Crystal	Space group	System	Theory	Remark	Defect formation energy [eV]
Si₆C₅Ge	C222	neutral silicon vacancy defect (3-fold site), relative to the pure elements, supercell of 48 atoms	SevenNet-0+D3(BJ) (machine-learned potential)	-	0.6
Tl₆SBr₄	P4/mnc	neutral sulfur vacancy defect, relative to the pure elements, supercell of 44 atoms	DFT-r2SCAN	-	2.7
Zr-V-Al compound Zr₂VAl₃	R-3m	neutral zirconium vacancy defect, relative to the pure elements, supercell of 24 atoms	PET-OMat-S (machine-learned potential)	-	3.0
lanthanum cobalt nickel nitride La₂CoNiN	P4/mmm	neutral nitrogen vacancy defect, relative to the pure elements, supercell of 30 atoms	N12	-	3.1
Rb2MgCl2Br2	I4/mmm	neutral Mg vacancy, 35-atom cell, from the pure elements	PBEsol+D3	doubtful: it includes the strain energy of another functional's geometry	7.1
uranium cobalt silicide UCo₂Si₂	Fmmm	neutral uranium vacancy defect, relative to the pure elements, supercell of 30 atoms	PET-OMat-S (machine-learned potential)	-	3.0
ordered Cd₀.₆Hg₀.₄S₀.₈Te₀.₂	Imm2	neutral lithium at an interstitial site, relative to the pure elements, supercell of 30 atoms	DFT-PBEsol	-	-0.7
palladium silver antimonide Pd₆AgSb	P4/mmm	neutral oxygen at an interstitial site, relative to the pure elements, supercell of 32 atoms	r²SCAN+rVV10	doubtful: it includes the strain energy of another functional's geometry	0.3